DFT results

GaN, Fe_Ga-Sn_Ga associate, charge +1, spin 5/2, about Cs symmetry, nucleus: Ga with 4 N at 1.95 Å, 3.18 Å from the atom with the most spin
functional: DFT-HSE06
remark: the isotropic part lacks core polarization
isotropic ⁶⁹Ga hyperfine coupling a: 4.76 MHz
axial ⁶⁹Ga hyperfine coupling b (A∥ = a + 2b): 1.15 MHz

beta-Ga2O3, Be_Ga-Li_Ga associate, charge -2, spin 1/2, on the Ga site with 4 O at a mean 1.84 Å and the Ga site with 6 O at a mean 2.00 Å, about C1 symmetry, nucleus: Ga with 4 O at 1.82 to 1.86 Å, 3.57 Å from the atom with the most spin
functional: PBEsol on HSE06 geometries
remark: the isotropic part lacks core polarization
isotropic ⁶⁹Ga hyperfine coupling a: -13.1 MHz
axial ⁶⁹Ga hyperfine coupling b (A∥ = a + 2b): 0.52 MHz